DFT results

crystal & method & remark & activation barrier with respect to the separately adsorbed reactants [eV] \\
\hline
*CH$_3$C(O)$_2$CHC(CH$_2$)O + *O → *CH$_3$C(O)$_2$CHC(CH)O + *OH on Ru(10-15) & rev-vdW-DF2 & this method missed its lab check & 1.86 \\
reaction Mo(CH2CHCH2)Cp(CO)2* + H* → MoCp(CO)2* + CH3CHCH2* on Mo(111) & rev-vdW-DF2 & this method missed its lab check; the path may rise further; only an estimate, as no saddle converged & 0.91 \\